Calculated properties

Si(111) with one H bonded to every outermost Si atom, etch step H(g) → H (on its neighbour Si), with none of the surface's bonds parted (the first reaction of H• near the Si-Si back bond of (*Si)3SiH), 1.15 nm² slab cell by r2SCAN+rVV10 → zero-point correction to ΔE_r, infinitely separated reactants to product 0.13 eV